Computed values

| crystal | space group | case | experimental value | method | result |
|---|---|---|---|---|---|
| BaSeO4 | Pnma | (100) surface, 4.6 Å film | - | DFT-PBE | ionization energy 7.0 eV |
| lithium fluoride (LiF) | - | - | band gap 13.6 eV (direct, at zone centre) | DFT-HSE06 | calculated band gap 11.6 eV |